## ZnCu2SiSe2S2 in Fmm2
r²SCAN results
largest longitudinal component of the piezoelectric stress tensor in any direction: 0.16 C m⁻²
longitudinal piezoelectric d constant maximised over direction: 1.6 pC/N
maximum shear piezoelectric charge constant: 1.8 pC/N
hydrostatic d coefficient magnitude: 1.3 pC/N
largest longitudinal piezoelectric voltage constant: 19.1 mV m/N
(k_t²)_max: 0.3 %